Calculated properties

## Heusler Co2FeGe (space group Fm-3m)
Meep, on r²SCAN results
wire-grid polarisation extinction ratio for 365 nm light: 30.1 dB
transmission of the wire grid at 365 nm: 66 %

## orthorhombic MgCuIn₂ (space group No. 63)
Meep, on r²SCAN+rVV10 results
wire-grid polarisation extinction ratio for 365 nm light: 28.2 dB
transmission of the wire grid at 365 nm: 79 %

## spinel ZnGa₂O₄
Meep, on r²SCAN with the gap of HSE06 results
wire-grid polarisation extinction ratio for 365 nm light: 0.0 dB
transmission of the wire grid at 365 nm: 96 %

## cubic Er₃TlN (space group No. 221)
Meep, on r²SCAN results
wire-grid polarisation extinction ratio for 365 nm light: 23.9 dB
transmission of the wire grid at 365 nm: 65 %

## hexagonal Ni₃In (space group No. 194)
Meep, on r²SCAN results
wire-grid polarisation extinction ratio for 365 nm light: 18.3 dB
transmission of the wire grid at 365 nm: 63 %

## triclinic Cu₅O₂(AsO₄)₂ (space group No. 2)
Meep, on r²SCAN+U with the gap of HSE06 results
wire-grid polarisation extinction ratio for 365 nm light: 0.8 dB
transmission of the wire grid at 365 nm: 94 %

## hexagonal YFeAl (space group No. 189)
Meep, on r²SCAN results
wire-grid polarisation extinction ratio for 365 nm light: 26.4 dB
transmission of the wire grid at 365 nm: 67 %

## Sc4GeN3 (space group P63/mmc)
Meep, on r²SCAN results
wire-grid polarisation extinction ratio for 365 nm light: 16.7 dB
transmission of the wire grid at 365 nm: 67 %

## monoclinic Mg₂Ni₅B₄ (space group No. 12)
Meep, on r²SCAN results
wire-grid polarisation extinction ratio for 365 nm light: 21.7 dB
transmission of the wire grid at 365 nm: 64 %

## Sc4CoPt (space group I422)
Meep, on r²SCAN results
wire-grid polarisation extinction ratio for 365 nm light: 22.1 dB
transmission of the wire grid at 365 nm: 65 %

## cubic Tm₃GaN (space group No. 221)
Meep, on r²SCAN results
wire-grid polarisation extinction ratio for 365 nm light: 25.0 dB
transmission of the wire grid at 365 nm: 66 %

## YSc2Zn (space group Pnma), gap: HSE06, wavelength: 365, period: 100, width: 30, height: 150
Meep, on r²SCAN results
wire-grid polarisation extinction ratio for 365 nm light: 19.5 dB
transmission of the wire grid at 365 nm: 63 %

## trigonal MnTa₃Se₈ (space group No. 164), gap: HSE06, wavelength: 365, period: 100, width: 30, height: 150
Meep, on r²SCAN+rVV10 results
wire-grid polarisation extinction ratio for 365 nm light: 10.8 dB
transmission of the wire grid at 365 nm: 74 %

## V6AlSn (space group Pm-3)
Meep, on r²SCAN results
wire-grid polarisation extinction ratio for 365 nm light: 32.2 dB
transmission of the wire grid at 365 nm: 67 %

## C15 HfCo₂
Meep, on r²SCAN results
wire-grid polarisation extinction ratio for 365 nm light: 32.0 dB
transmission of the wire grid at 365 nm: 69 %